Simulation summary

## anatase TiO2 with 2 In for Ti and 2 Cl for O in 8 formula units, lowest arrangement found, stress-free, space group Cm, the ideal anatase cell's axes a ≤ b
r2SCAN+rVV10 results
remark: this method missed its lab check; the anatase cell is probably only metastable
relative contribution of the soft mode to the lattice dielectric constant along c: 0.16

## Al-substituted anatase TiO₂ with 2 Al on the Ti sublattice and 1 vacancy on the O sublattice per 16 f.u., one SQS supercell relaxed to zero stress, P1 symmetry, parent anatase axes, a ≤ b
r2SCAN+rVV10 results
remark: this method missed its lab check
relative contribution of the soft mode to the lattice dielectric constant along c: 0.15